Computed values

Q: What does RPBE give for intergranular diffusion of Sn along the Σ9 (221)[1-10] symmetric tilt boundary in fcc Rh (remark: the same calculation in r2SCAN missed its lab check)?
A: The ΔE$_{sub}$ of Sn relative to the most stable Sn state there is 0.00 eV, the relative stability of the Sn_Rh–V_Rh pair (energy above the most stable Sn state there) is 0.42 eV and the relative stability of the Sn interstitial/interstitialcy (energy above the lowest-energy Sn state there) is 1.72 eV.